Calculated properties

Crystal & System & Method & Remark & ¹H isotropic hyperfine coupling constant [MHz] & Weakest principal hyperfine coupling to the hydrogen-1 nucleus [MHz] & ¹H A-tensor principal value (middle by absolute value) [MHz] & ¹H HFCC (largest-magnitude principal component) [MHz] \\
\hline
amorphous oxide with a metal composition of In:Ga:Zn = 2:3:1 & H atom (neighbours Ga at 1.67 Å (which has 4 O); nearest O at 2.43 and 2.56 Å) at an O vacancy holding one H (charge 0; as H on metal; the missing O was bonded to 1 In, 2 Ga and 1 Zn; nearest metals Ga at 1.9 Å, Zn at 2.1 Å, Ga at 2.5 Å, In at 2.7 Å and Ga at 3.3 Å) & HSE06 on r2SCAN geometries & not checked against measurements; a learned potential made the glass; it may ionize in a larger cell; this form is never the stable one in HSE06 & 21.6 & 18.4 & 18.9 & 27.6 \\
amorphous indium gallium oxide with an atomic In:Ga ratio of 2:1 & H atom (neighbours Ga at 1.59 Å (which has 3 O), In at 2.16 Å (5 O); nearest O at 2.31 and 2.36 Å) at an O vacancy with one H 2.7 Å away (charge 0; as H on metal; the missing O was bonded to 2 In and 2 Ga; the metals nearest to the vacant site are In at 1.9 Å, Ga at 2.1 Å, In at 2.2 Å, Ga at 2.5 Å and Ga at 3.6 Å) & HSE06 on r2SCAN geometries & not checked against measurements; a learned potential made the glass; this form is never the stable one in HSE06 & 75.1 & 71.8 & 72.8 & 80.7 \\